First-principles data

crystal; symmetry; method; result
B₃Ir₃RhZn; Pmmm, orthorhombic; r²SCAN; "orbital-resolved DOS at EF for Rh 4d (eV⁻¹ per Rh atom) 0.46; orbital-resolved DOS at EF for Ir 5d (eV⁻¹ per Ir atom) 0.39; orbital-resolved DOS at EF for Zn 3d (eV⁻¹ per Zn atom) 0.010; orbital-resolved DOS at EF for B 2p (eV⁻¹ per B atom) 0.12"
TaTi₃; Pmm2, orthorhombic; r²SCAN; "optical reflectivity R at 450 nm 53 %; optical reflectivity R at 550 nm 56 %; optical reflectivity R at 633 nm 58 %; optical reflectivity R at 650 nm 57 %"